Simulation summary

Calculations on SrCu in P63/mmc, #194 (r2SCAN structure) with r2SCAN + Boltzmann transport with a constant mean free path (remark: not checked against measurements; without dispersion, so weakly bound layers or chains may lie too far apart) yield a transverse orbital magnetoresistance ratio averaged over three axes for field times mean free path of 100 T nm of 3.2 %, a transverse orbital magnetoresistance ratio averaged over three axes for field times mean free path of 1000 T nm of 72 %, an ordinary (orbital) longitudinal magnetoresistance averaged over three axes at a field–mean-free-path product of 100 T nm of 1.1 % and an ordinary (orbital) longitudinal magnetoresistance averaged over three axes at a field–mean-free-path product of 1000 T nm of 22 %. Calculations on AgAuCd2 in Fm-3m, #225 (r2SCAN structure) with r2SCAN + spin-orbit coupling + Boltzmann transport with a constant mean free path (remark: not checked against measurements; the lattice has imaginary phonons at 295 K in one or more functionals) yield a transverse orbital magnetoresistance ratio averaged over three axes for field times mean free path of 100 T nm of 0.53 %, a transverse orbital magnetoresistance ratio averaged over three axes for field times mean free path of 1000 T nm of 21 %, an ordinary (orbital) longitudinal magnetoresistance averaged over three axes at a field–mean-free-path product of 100 T nm of 0.31 % and an ordinary (orbital) longitudinal magnetoresistance averaged over three axes at a field–mean-free-path product of 1000 T nm of 12 %. Calculations on simple cubic antimony (r2SCAN structure) with r2SCAN + Boltzmann transport with a constant mean free path (remark: not checked against measurements; without dispersion, so weakly bound layers or chains may lie too far apart; the lattice has imaginary phonons at 295 K in one or more functionals) yield a transverse orbital magnetoresistance ratio averaged over three axes for field times mean free path of 100 T nm of 0.89 %, a transverse orbital magnetoresistance ratio averaged over three axes for field times mean free path of 1000 T nm of 23 %, an ordinary (orbital) longitudinal magnetoresistance averaged over three axes at a field–mean-free-path product of 100 T nm of 0.16 % and an ordinary (orbital) longitudinal magnetoresistance averaged over three axes at a field–mean-free-path product of 1000 T nm of 3.9 %. With LAK + Boltzmann transport with a constant mean free path, we obtain for Pd3Bi2S2 in C2/m (r2SCAN structure, axes c < b < a) (remark: not checked against measurements) a transverse orbital magnetoresistance ratio averaged over three axes for field times mean free path of 100 T nm of 1.6 %, a transverse orbital magnetoresistance ratio averaged over three axes for field times mean free path of 1000 T nm of 47 %, an ordinary (orbital) longitudinal magnetoresistance averaged over three axes at a field–mean-free-path product of 100 T nm of 0.78 % and an ordinary (orbital) longitudinal magnetoresistance averaged over three axes at a field–mean-free-path product of 1000 T nm of 16 %. With LAK + Boltzmann transport with a constant mean free path, we obtain for PbTa3S6 in P63/mcm (r2SCAN structure) (remark: not checked against measurements) a transverse orbital magnetoresistance ratio averaged over three axes for field times mean free path of 100 T nm of 1.6 %, a transverse orbital magnetoresistance ratio averaged over three axes for field times mean free path of 1000 T nm of 35 %, an ordinary (orbital) longitudinal magnetoresistance averaged over three axes at a field–mean-free-path product of 100 T nm of 0.049 % and an ordinary (orbital) longitudinal magnetoresistance averaged over three axes at a field–mean-free-path product of 1000 T nm of 0.35 %. With r2SCAN + spin-orbit coupling + Boltzmann transport with a constant mean free path, we obtain for CaAg2Ge2 in I4/mmm, #139 (r2SCAN structure) (remark: not checked against measurements) a transverse orbital magnetoresistance ratio averaged over three axes for field times mean free path of 100 T nm of 0.65 %, a transverse orbital magnetoresistance ratio averaged over three axes for field times mean free path of 1000 T nm of 22 %, an ordinary (orbital) longitudinal magnetoresistance averaged over three axes at a field–mean-free-path product of 100 T nm of 0.29 % and an ordinary (orbital) longitudinal magnetoresistance averaged over three axes at a field–mean-free-path product of 1000 T nm of 12 %. With r2SCAN + Boltzmann transport with a constant mean free path, we obtain for LuNiSn in Pnma, #62 (r2SCAN structure, axes b < a < c) (remark: not checked against measurements) a transverse orbital magnetoresistance ratio averaged over three axes for field times mean free path of 100 T nm of 2.3 %, a transverse orbital magnetoresistance ratio averaged over three axes for field times mean free path of 1000 T nm of 45 %, an ordinary (orbital) longitudinal magnetoresistance averaged over three axes at a field–mean-free-path product of 100 T nm of 1.4 % and an ordinary (orbital) longitudinal magnetoresistance averaged over three axes at a field–mean-free-path product of 1000 T nm of 25 %. With r2SCAN + Boltzmann transport with a constant mean free path, we obtain for BaPtSn3 in I4mm, #107 (r2SCAN structure) (remark: not checked against measurements) a transverse orbital magnetoresistance ratio averaged over three axes for field times mean free path of 100 T nm of 2.0 %, a transverse orbital magnetoresistance ratio averaged over three axes for field times mean free path of 1000 T nm of 50 %, an ordinary (orbital) longitudinal magnetoresistance averaged over three axes at a field–mean-free-path product of 100 T nm of 1.0 % and an ordinary (orbital) longitudinal magnetoresistance averaged over three axes at a field–mean-free-path product of 1000 T nm of 17 %.